{"formula": "C atom in an interstitial site of the asymmetric 64° (8 -9 1 12)/(3 2 -5 -18) GB in hcp Ru", "case": "site ranked 66 of 106 from the most stable by a learned potential, 0.8 solute atoms per nm²", "xc": "DFT (r2SCAN)", "nearest-neighbor C-Ru distance (shortest) [Å]": 1.91, "Bader charge of the C solute [e]": -0.77, "C solute Voronoi volume [Å3]": 10.1}
{"formula": "interstitial C at the Σ7 (321)[-111] symmetric tilt grain boundary in CsCl-type RuAl", "case": "3.0 solute atoms per nm²", "xc": "DFT (r2SCAN)", "nearest-neighbor C-Ru distance (shortest) [Å]": 1.97, "nearest-neighbor C-Al distance (shortest) [Å]": 2.06, "Bader charge of the C solute [e]": -1.44, "grain boundary expansion relative to the clean boundary, measured along the boundary normal [Å]": 0.22}